{"formula": "InRh2Sc", "sg": "Fm-3m", "xc": "phonons alone in PBEsol, at 300 K, with spin-orbit coupling", "intrinsic (phonon-limited) resistivity ρe-ph at T = 300 K with spin-orbit coupling (SOC) [uOhm cm]": 9.13, "electron mean free path λ at 300 K (with SOC) [nm]": 38.5}
{"formula": "Pt6SbAsTe2", "sg": "R3m", "xc": "phonons alone in PBEsol, at 300 K, with spin-orbit coupling", "intrinsic (phonon-limited) resistivity ρe-ph at T = 300 K with spin-orbit coupling (SOC) [uOhm cm]": 25.33, "electron mean free path λ at 300 K (with SOC) [nm]": 7.2}